First-principles data

CuMn(CO3)2 in P-1, start: HSE06
functional: DFT (HSE06)
HSE06 generalized Kohn–Sham gap underlying the G₀W₀ calculation: 2.69 eV

NaFeCr4S8 in Cm, start: HSE06
functional: DFT (HSE06)
HSE06 generalized Kohn–Sham gap underlying the G₀W₀ calculation: 1.01 eV

HgNi3XeO8 in R-3m, start: HSE06
functional: DFT (HSE06)
HSE06 generalized Kohn–Sham gap underlying the G₀W₀ calculation: 2.43 eV

CuCdO2 in C2/m, start: HSE06
functional: DFT (HSE06)
HSE06 generalized Kohn–Sham gap underlying the G₀W₀ calculation: 1.92 eV

Na4NbO5 in C2/c, start: HSE06
functional: DFT (HSE06)
HSE06 generalized Kohn–Sham gap underlying the G₀W₀ calculation: 1.92 eV

CuMoF5 in P-1, start: HSE06
functional: DFT (HSE06)
HSE06 generalized Kohn–Sham gap underlying the G₀W₀ calculation: 2.18 eV

GeVO3 in R-3, start: HSE06
functional: DFT (HSE06)
HSE06 generalized Kohn–Sham gap underlying the G₀W₀ calculation: 2.55 eV

Cu2NiHfO6 in R3, start: HSE06
functional: DFT (HSE06)
HSE06 generalized Kohn–Sham gap underlying the G₀W₀ calculation: 1.68 eV

FeV(BO3)2 in R-3, start: HSE06
functional: DFT (HSE06)
HSE06 generalized Kohn–Sham gap underlying the G₀W₀ calculation: 2.32 eV

La2CuFeO6 in R-3, start: HSE06
functional: DFT (HSE06)
HSE06 generalized Kohn–Sham gap underlying the G₀W₀ calculation: 1.39 eV